DFT results

magnesium solute at the Σ3[1-10](112) symmetrical tilt grain boundary in body-centered cubic tungsten, area per solute atom of 0.74 nm² by r2SCAN (remark: not checked against measurements) => segregation energy to the free surface, referenced to a substitutional solute in bulk W, without solute migration to another surface site after cleavage (negative favours segregation) -1.82 eV